Experimentally, unstrained MoN (hexagonal) has a density of 9.18 g/cm³ (theoretical (full) density). Experimentally, unstrained MoN (hexagonal, N superlattice, P63mc) has a = 5.725, c = 5.608 Å. With DFT (PBEsol), we obtain for δ-MoN in P6₃mc ([0001] axis strained uniaxially by -1.5%) a lattice parameter along the a axis of 5.714 Å, a c of 5.539 Å, a ρ of 9.327 g/cm3, an average nearest-neighbor distance ⟨d_NN⟩ of 2.126 Å, a minimum distance from Mo to its nearest neighbors of 2.113 Å and a maximum first-shell bond length around molybdenum of 2.192 Å.